{"compound": "monoclinic CoCu3Al8", "space_group": "C2", "method": "GGA-PBEsol", "volume per atom [A^3/atom]": 14}